Simulation summary

An ordered monolayer of the sulfonic acid C8H18O3S (R-SO3H → RSO3* + H*, R = octyl, H* on a surface anion) on pristine anatase TiO2(101) (2.58 molecules per nm², 1 per cell) was studied in rev-vdW-DF2, where its gauche defect count of the molecular tails equals 0 per cell, its average number of bonds formed with the substrate equals 2 per molecule and its average distance from the adsorbate's O to the surface Ti atoms it is bonded to equals 2.09 Å.
Within HSE06-D3(BJ)//r²SCAN+rVV10, the reaction Ga (adatom) + Al (top layer) → Ga (top layer) + Al (adatom) (an adatom's exchange into the top layer) on clean AlN(10-10) (1.23 nm² cell) (remark: not checked against measurements) is found to have an energy of the products relative to the reactants of 1.79 eV and a ΔEr to the product at the lowest-energy site found of 1.55 eV.
one Sb adatom on free-standing monolayer h-BN with a four-atom hole (one N and its three neighbours) whose 6 rim atoms are replaced by O was studied in HSE06+rVV10 on r²SCAN+rVV10 geometries (remark: not checked against measurements; assumes that the spin changes freely), where its through-plane migration barrier across the sheet from the landing site equals 2.41 eV.
Interstitial Cl in MoSi2 (I4/mmm) was studied in LAK + defect scattering theory (remark: not checked against measurements; only the initial slope, as a whole at.% may add far less; may not be converged with the cell's size), where its direction-averaged residual resistivity per atomic percent in the dilute limit equals 79.6 μΩ cm per at.%.
the gas-phase dissociative ionization e⁻ + CHF2O → CHF2 + O⁺ + 2 e⁻ (parent molecule: difluoromethoxy radical) was studied in PBE0-D3(BJ)//ωB97X-D3(BJ) (remark: not checked against measurements), where its thermochemical reaction threshold ΔE(0 K) equals 18.09 eV.
Within PBEsol, InP3 (R-3m) (r2SCAN structure) is found to have a ballistic-limit conductance per cross-sectional area, current crossing the (0001) plane of 0.126 ×10¹⁵ S/m², a ballistic-limit conductance per cross-sectional area, current crossing the (10-10) plane of 0.128 ×10¹⁵ S/m², a ballistic-limit conductance per cross-sectional area, current crossing the (11-20) plane of 0.128 ×10¹⁵ S/m² and a ballistic-limit conductance per cross-sectional area, current crossing the (10-11) plane of 0.122 ×10¹⁵ S/m².
F on O's site in amorphous In-Ga-Zn oxide (In:Ga:Zn = 3:2:1) (charge -1, as a fluoride ion, with two electrons trapped near it, with F bonded to In at 2.14 Å, In at 2.23 Å, In at 2.45 Å) was studied in r2SCAN (remark: a learned potential made the glass; in a larger cell the conduction band may take its electrons), where its highest harmonic vibrational frequency of the defect atoms (host fixed) equals 343 1/cm and its net atomic charge of that F from Bader analysis equals -0.81 e.
Within optB88-vdW//rev-vdW-DF2, NO adsorbed on Si-terminated t-WSi2(112) (remark: the same calculation in rev-vdW-DF2 missed its lab check; the surface itself rearranges) is found to have an adsorption energy, with more negative values meaning stronger binding of -2.71 eV and a reaction energy to form it from the gases NH3, H2O and H2 of 1.39 eV.
the gas-phase ligand exchange Pt(MeCp)(CH3)3 + AlH3 → PtH(CH3)3 + AlH2(MeCp) was studied in ωB97M-V//ωB97X-D3(BJ) (remark: not checked against measurements), where its 298 K enthalpy of the transition structure for elementary step 1 of 2 on the singlet PES relative to infinitely separated reactants equals 7.5 kJ/mol.
One H2O molecule in amorphous HfO2 (at one cell's lowest site, centred 2.08 Å from the nearest atom of the undisturbed glass, closest contact H to O 1.43 Å, at rest) was studied in r²SCAN+rVV10 (remark: a learned potential made the glass; bonds of the glass change; for the intact gas, which may also react with the glass), where its Bader charge q_mol of the molecule equals -0.04 e, its longest molecular bond length equals 1.033 Å, its max. glass-atom displacement equals 0.71 Å and its deformation energy of the glass equals 0.61 eV.
Within r²SCAN+rVV10, the initially clean wurtzite ZnO(10-10) surface after adsorption of 8.9 HBr molecules per nm² (1.34 nm² cell) (remark: a rebuilt layer, which a real surface needn't reach) is found to have a mean Bader atomic charge qB of added Br bonded to 1 neighboring Zn, one or more of them over 0.6 Å higher than the Br of -0.59 e and an average bond distance r(Br–Zn) for added Br located more than 0.6 Å below the topmost of its 1 bonded Zn of 2.368 Å.
An O atom (bonded to 2 Ga and 1 Zn; 3.66 Å from the defect) at an O vacancy holding one H (charge +1; as H on metal; the missing O was bonded to 1 In and 2 Ga; nearest metals Ga at 1.9 Å, Ga at 1.9 Å, In at 2.7 Å, Zn at 3.4 Å and In at 3.5 Å) in a-In–Ga–Zn–O with cation ratio In:Ga:Zn = 1:3:2 was studied in HSE06 on r²SCAN geometries (remark: such values missed their lab check; a learned potential made the glass), where its C_Q(¹⁷O) equals 5.70 MHz.
the gas-phase oxidative addition IrH(CO)3 + SiH2Cl2 → IrH2(SiHCl2)(CO)3 was studied in ωB97X-D3(BJ), where its internuclear distance R(Si-H) of the ruptured bond in the reaction product equals 2.55 Å, its BO_Mayer(Si–H) of the broken bond in the product equals 0.12, its r(Ir–Si) for the bond formed in the product equals 2.37 Å, its BO_Mayer(Ir–Si) of the new bond in the product equals 0.77, its r(Ir–H) for the bond formed in the product equals 1.62 Å and its BO_Mayer(Ir–H) of the new bond in the product equals 0.74.
An F atom (in C4HF6; bonded to C; F-C 1.34 Å; one of 4 alike) of reacted hexafluorobutadiene (turned into C4HF6 (with H from the slab, on Ru)) on (0001) surface of ruthenium with every fcc hollow occupied by one hydrogen atom (coverage 0.99 per nm²) was studied in r²SCAN ΔSCF on r²SCAN+rVV10 geometries (remark: not checked against measurements; other products may be lower), where its F 1s binding energy shift relative to F bonded to C in gas-phase C4F6 (1.31 Å from its heavy neighbor), with the adsorbate-free surface's work function added equals -2.76 eV, its initial-state part of the F 1s shift (relative to F bonded to C in gaseous C4F6, 1.31 Å from its heavy neighbour, after adding the adsorbate-free surface's work function) equals -1.10 eV and its final-state (screening) part of the F 1s shift (relative to F bonded to C in gaseous C4F6, 1.31 Å from its heavy neighbour, after adding the adsorbate-free surface's work function) equals -1.66 eV.
Within B3LYP-D4/C-PCM, the transition state in the aqueous oxidation of the Ge-H bond of GeH(GeH3)2-H (a cluster model of germanium) by H2O2 with F⁻ (3 further explicit waters, etchant at 1 mol/L, its parts already together, one-step oxidation; at this point: Ge-O forms, H-O forms, Ge-H breaks, O-O breaks and H transfer) is found to have an interatomic distance r(Ge-H) for the bond to the departing group of 1.663 Å, a magnitude of the unstable-mode frequency of 841 1/cm, a r(Ge–O, forming) of 2.948 Å and an angle between the forming bond and the leaving-group bond of 9 degrees.
Within PBEsol ΔSCF on r²SCAN+rVV10 geometries, an F atom (bonded to Si of the surface; accepting an H bond from N) of reacted XeF2 (split into Xe (with no bond to the surface), F (with no bond to the surface) and F (on Si)) on β-Si3N4(0001) surface with 6.0 NH2 and 6.0 NH groups per nm² (coverage 0.67 per nm²) (remark: its lab check passed, but had no case like this; other products may be lower) is found to have a F 1s core ionization energy (relative to the vacuum level of the surface with no adsorbate, calibrated using one experimental peak) of 689.63 eV.
Within HSE06, O interstitial in an W(110)-electroded amorphous Al2O3 stack (2.2 Å from the electrode's outer plane at interface 1, 8.8×10¹³ per cm²) (remark: one site in one model; another form of the defect shifts it differently; includes a wider rearrangement of the stack; only its sign was checked against measurements) is found to have a ΔΦe, positive for increasing effective work function of 0.46 eV.
Within PBEsol ΔSCF on r²SCAN+rVV10 geometries, a Hf atom (in C6H18HfN3OZn; bonded to O and 3 N) of the adsorbed product of the step Zn-O-H* + Hf(NMe2)4 → Zn-O-Hf(NMe2)3* + HNMe2 (earlier: ZnMe2 binds at O-H and loses Me as CH4, then H2O replaces the grafted group's Me with OH, releasing CH4) on α-cristobalite SiO2(101) with 4.9 single silanols per nm² (coverage 0.61 per nm²) (remark: not checked against measurements; the product may have lower forms; less sure for a transition metal in a compound) is found to have a Hf 4f7/2 core-level shift referenced to Hf bound to 4 N in gaseous TDMAH of 0.85 eV.
the conversion of surface-bound Al(CH3)3 and WCl5 into surface-bound Al(CH3)3Cl and WCl4 on W(110) was studied in harmonic transition-state theory on RPBE//rev-vdW-DF2 (remark: only an estimate, as no saddle converged), where its log10 of the forward rate constant in s⁻¹ at 200 °C, per site at unit coverages equals 10.2, its log10 of the forward rate constant in s⁻¹ at 300 °C, per site at unit coverages equals 10.8 and its log10 of the forward rate constant in s⁻¹ at 400 °C, per site at unit coverages equals 11.2.
An O atom (bonded to H and C, and to Al of the surface) of intact adsorbed MeOH on amorphous Al2O3 bearing 7.2 OH groups per square nanometer (coverage 0.90 per nm²) was studied in r²SCAN+rVV10 (remark: one small patch, and a learned potential made the glass; the surface is metastable, as it has a lower form), where its d_O-H equals 0.97 Å, its d_O-C equals 1.45 Å, its bond length between adsorbate O and surface Al equals 1.98 Å and its z − z(top heavy atom of the adsorbate-free surface) equals -0.1 Å.
Within r²SCAN+rVV10, the reaction O-Zr(NMe2)3* + H2O → O-Zr(NMe2)2(OH)* + HNMe2 (co-reactant's ligand exchange; following O-H* + Zr(NMe2)4 → O-Zr(NMe2)3* + HNMe2; the grafted Zr is bonded to one O and one OH of the surface) on amorphous InGaZnO4 with 6.9 OH groups per square nanometer (1.16 nm² cell) (remark: not checked against measurements; one patch of a glass that a learned potential made) is found to have a precursor-state adsorption energy before reaction (negative = bound) of -1.08 eV, a reaction energy from separated reactants to separated products of -1.04 eV, an E(adsorbed products) − E(separated reactants), before desorption of -1.40 eV and a desorption energy of the gas-phase product of 0.35 eV.
Within rev-vdW-DF2//r²SCAN+rVV10, Si2H6/Si(100)-(2×1)-F (one F bonded to each dimer atom) (coverage 0.85 per nm², intact) (remark: not checked against measurements; at best metastable, as a reacted form is lower in r2SCAN+rVV10) is found to have an Ead (negative values indicate attraction to the surface) of -0.34 eV.
Within LAK on r²SCAN geometries, an O atom (bonded to 3 In at 2.01 to 2.14 Å) in a-In–Ga–Zn–O with cation ratio In:Ga:Zn = 4:1:1 (defect-free, quenched sample 3) (remark: such values missed their lab check; a learned potential made the glass) is found to have a C_Q(¹⁷O) of 5.00 MHz.
Within r2SCAN, germanium (space group Fd-3m) substitutionally doped with carbon to 6.8×10²⁰ atoms/cm³ (1.56 atomic percent) (periodic array of neutral dopants, at the undoped r2SCAN lattice, no spin-orbit coupling, conduction band edge taken at L) (remark: the same calculation in HSE06 missed its lab check; other states lie between the host-like edges; the band edge that is followed isn't the host's outermost in this method; the doped cell is a semimetal) is found to have a theoretical change in Eg with doping (host-like valence edge to host-like conduction edge) of -0.069 eV.
Within RPBE on r²SCAN geometries, Co(i) in TaC (Fm-3m) (remark: not checked against measurements) is found to have a solution energy of Co relative to bulk Co of 4.57 eV.
Migration of the Sn interstitial in A-type La2O3 (path: the lowest for long-range travel within one plane, charge 0) was studied in r2SCAN (remark: not checked against measurements), where its minimum eigenvalue of ΔPij = Pij(saddle) − ⟨Pij(ground state)⟩, averaged over orientations, P being the elastic dipole tensor (positive for expansion) equals -10.0 eV, its second-largest eigenvalue of the migration dipole tensor P_sad − ⟨Pgs⟩, ground state averaged over its orientations, positive sign for dilation equals -5.1 eV and its largest principal value of the saddle-point elastic dipole tensor relative to the orientationally averaged ground-state dipole tensor (positive for lattice expansion) equals 15.0 eV.
Within HSE06, V_O in a-In-Ga-Zn-O (In:Ga:Zn = 10:1:1) (mean over 7 sites with 4 In around the O site) (remark: a learned potential made the glass; not checked against measurements; the RPA puts such levels lower in energy; leaves out sites that trap nothing; some of its traps are shallow in r2SCAN, and may ionise in a larger cell) is found to have a (0/2+) level's depth below the conduction band minimum of -0.47 eV and a trap depth below EC of the (+2/0) level, after any downhill migration hop in each charge state of -0.67 eV.
Within LDA on r²SCAN geometries, slip by 1/2[1-10] on (111) in InSb (F-43m) (in the shuffle set, under 3% tensile strain along the plane's normal, counting the work against that constant stress) (remark: not checked against measurements) is found to have an unstable stacking fault energy γ_usf with in-plane relaxation also allowed of 610 mJ/m².
Ti-doped wurtzite ZnO with Ti on 2.08% of cation sites and charge-compensating vacancies on 2.08% of cation sites (stress-free, one quasi-random Zn46TiO48 cell) was studied in HSE06 (remark: this method missed its lab check), where its theoretical VBM–CBM gap (counting any defect levels) equals 2.45 eV.
gaseous TiO (name: titanium monoxide) was studied in ωB97M-V//ωB97X-D3(BJ) (remark: the singlet is spin-contaminated, so the true gap is probably about twice this), where its electronic energy difference (singlet minus triplet) equals 0.17 eV.
The V(Zn)-V(Zn) complex in cubic ZnS (in its lowest form at each charge) was studied in HSE06 (remark: not checked against measurements), where its ΔE_form at ε_vol = -1.5% (hydrostatic), q = -2, EF at VBM equals -75 meV, its ΔE_form at ε_vol = +1.5% (hydrostatic), q = -2, EF at VBM equals 43 meV, its formation energy shift for q = -2 at EF = EV under -2% in-plane biaxial strain on (001), energetically preferred orientation equals -352 meV, its formation energy shift for q = -2 at EF = EV under +2% in-plane biaxial strain on (001), energetically preferred orientation equals -226 meV, its strain-induced shift in formation energy for the lowest-energy defect orientation, uniaxial stress along [110], -1% strain, q = -2, EF = E_VBM equals -168 meV and its strain-induced shift in formation energy for the lowest-energy defect orientation, uniaxial stress along [110], +1% strain, q = -2, EF = E_VBM equals -60 meV.
Within RPBE on rev-vdW-DF2 geometries, one Re atom on free-standing pristine monolayer 1H-NbS2 (remark: not checked against measurements) is found to have a through-plane migration barrier across the sheet from the landing site of 2.76 eV.